Calculated properties

Within r2SCAN, a neutral aluminum monovacancy in ordered In₀.₅GaAl₀.₅O₃ (space group R-3, no. 148) (40-atom cell, from the pure elements) is found to have an E_f of 13.40 eV.

Within optB88-vdW, a neutral Ir vacancy (site 1 of 3) in K3Ir2O6 (space group R-3) (44-atom cell, from the pure elements) (remark: doubtful: it includes the strain energy of another functional's geometry) is found to have an E_f of 2.04 eV.

Neutral nickel on the cobalt site in MnFe₅CoNi (space group Immm, no. 71) (32-atom cell, from the pure elements) was studied in PET-OMat-S (machine-learned potential), where its E_f equals 0.28 eV.

Within rVV10, a neutral interstitial fluorine atom in Pt₃SnSeS₇ (space group Cm, no. 8) (24-atom cell, from the pure elements) (remark: doubtful: it relaxed to a cell whose proportions differ from the given one's by over 8%) is found to have an E_f of -0.78 eV.

Within HSE06, a neutral indium monovacancy (10-fold site) in Au₂AgIn₂ (space group Pmmn, no. 59) (30-atom cell, from the pure elements) (remark: doubtful: it includes the strain energy of another functional's geometry) is found to have an E_f of 1.35 eV.

A neutral rhodium monovacancy (11-fold site) in ScRh₆As₄ (space group P-6m2, no. 187) (33-atom cell, from the pure elements) was studied in TPSS (remark: doubtful: it includes the strain energy of another functional's geometry), where its E_f equals 0.89 eV.

A neutral interstitial hydrogen atom in Nb₄VN₅ (space group P-6m2, no. 187) (40-atom cell, from the pure elements) was studied in HSE06 (remark: doubtful: it includes the strain energy of another functional's geometry), where its E_f equals 0.83 eV.

Within LDA, neutral gallium on the antimony site (next to 2 Al and 2 Ga) in Ga₅Al₂As₃Sb₄ (space group Imm2, no. 44) (28-atom cell, from the pure elements) (remark: doubtful: it includes the strain energy of another functional's geometry) is found to have an E_f of 1.47 eV.